When monoclinic Cd8SeSTe6 in Pm, no. 6 is calculated with PBEsol, the mean atomic volume is 31.9 Å³/atom.
When the point defect Re(Si) in wurtz-stannite copper zinc silicon sulfide (sublattice concentration 1/4) is calculated with PBEsol, the substitution energy is 2.93 eV.
We ran PET-OMAD-S (machine-learned potential) on Zr substituting for Y (8-fold site) in Y5Ge3 in P63/mcm (1 in 20) and found that its substitution energy is 0.34 eV.
When rhombohedral Au6In in R-3, no. 148 is calculated with PBEsol, the reflectance (589 nm) is 62.22 %, the optical constant n at 589 nm is 1.194, the 589 nm extinction coefficient is 2.797, the optical constant n at 193 nm is 1.754 and the 193 nm extinction coefficient is 1.738.
We ran r²SCAN+rVV10 on the point defect Pb(Ti) in orthorhombic perovskite calcium titanate (sublattice concentration 1/8) and found that its substitution energy is 8.16 eV.
When the neutral point defect Zr(W) in cubic ZrV4W in F-43m, no. 216 (supercell of 24 atoms) is calculated with r²SCAN, the mean density of states in a window of roughly ±0.4 eV centred on EF is 1.343 states/eV per atom.
We ran HISS on the (010) surface plane of orthorhombic LuB2C in Pbam, no. 55 (film 13.5 angstroms in thickness) and found that its calculated Eg is 0.00 eV.
We ran LDA on the (100) surface of marcasite-type NiSe2 in Pnnm (4.8 Å film) and found that its calculated Eg is 0.00 eV.